{"formula": "Mn2PS6", "sg": "P-31m", "case": "T = 300 K", "xc": "r2SCAN+rVV10", "lattice thermal conductivity along the a axis [W/m-K]": 49, "lattice thermal conductivity along [010] [W/m-K]": 49, "lattice thermal conductivity along [001] [W/m-K]": 2.4}
{"formula": "CaMn(CO3)2", "sg": "R-3", "case": "at 300 K", "xc": "r2SCAN+U", "lattice thermal conductivity along the a axis [W/m-K]": 4.8, "lattice thermal conductivity along [010] [W/m-K]": 4.8, "lattice thermal conductivity along [001] [W/m-K]": 4.3}